Compound	Space group	System	Functional	Remark	Result
CaZrAg<sub>2</sub>Pb<sub>2</sub> intermetallic	No. 189	-	DFT-r2SCAN	-	formation energy from the elements -0.27 eV per atom
Fe2Co2Pd	R3m	-	DFT-PBEsol	-	maximum local spin moment 2.678 μ_B
SiGe	P63/mmc	-	GFN1-xTB (tight binding)	-	bulk modulus B 103 GPa
lanthanum yttriate	No. 156	(11-20) in-plane biaxial strain of -1.2%	DFT-PBE	without LO-TO splitting	top zone-centre optical mode 485 cm-1